Calculated properties

HSE run on an O vacancy with added NH near the interface of amorphous La2O3 on amorphous SiO2, 0.5 Å into the amorphous La2O3 from interface 1 (remark: one site in one model; the passivant doesn't stay bonded at the defect; includes a wider rearrangement of the stack; its depth differs with its charge; not checked against measurements) finished: binding energy (positive if bound) relative to a free NH radical (Fermi level at the CBM of amorphous La2O3) = 7.15 eV
HSE run on an O vacancy with added NH near the interface of HfO2 on Si(001), 0.3 Å into the amorphous HfO2 from interface 1, the upper (001) face of Si against HfO2 (remark: one site in one model; the defect moves or rebonds away from this site; a nearby site is lower; not checked against measurements) finished: binding energy (positive if bound) relative to a free NH radical (charge 0 before and after) = 5.75 eV, binding energy (positive if bound) relative to a free NH radical (Fermi level at the CBM of Si) = 5.75 eV
HISS run on O vacancy with added NH near the interface of amorphous Al2O3 on ZnO(11-20), at a depth of 0.5 Å in amorphous Al2O3 from interface 1 (remark: one site in one model; not checked against measurements) finished: binding energy (positive if bound) relative to a free NH radical (charge 0 before and after) = 6.23 eV
HISS run on O vacancy with added NH near the interface of amorphous SiO2 on amorphous InGaZnO4, at a depth of 0.7 Å in amorphous InGaZnO4 from interface 2 (remark: one site in one model; the passivant doesn't stay bonded at the defect; not checked against measurements) finished: binding energy (positive if bound) relative to a free NH radical (charge +1 before and after) = 4.09 eV
HISS run on O vacancy with added NH near the interface of SiO2 on the polar faces of GaN, 0.7 Å into amorphous SiO2 from interface 1 (Ga face, (0001), of GaN) (remark: one site in one model; not checked against measurements) finished: binding energy (positive if bound) relative to a free NH radical (charge +2 before and after) = 2.90 eV, binding energy (positive if bound) relative to a free NH radical (charge +1 before and after) = 5.06 eV, binding energy (positive if bound) relative to a free NH radical (charge 0 before and after) = 6.37 eV, binding energy (positive if bound) relative to a free NH radical (Fermi level at the VBM of GaN) = 2.90 eV, binding energy (positive if bound) relative to a free NH radical (Fermi level at mid-gap of GaN) = 5.97 eV, binding energy (positive if bound) relative to a free NH radical (Fermi level at the CBM of GaN) = 6.19 eV
r²SCAN run on V_O–NH complex near the a-Al2O3/β-Ga2O3(-201) interface, at a depth of 1.1 Å in amorphous Al2O3 from interface 1 (remark: one site in one model; a lower structure may be missing; not checked against measurements) finished: binding energy (positive if bound) relative to a free NH radical (Fermi level at mid-gap of β-Ga2O3) = 4.97 eV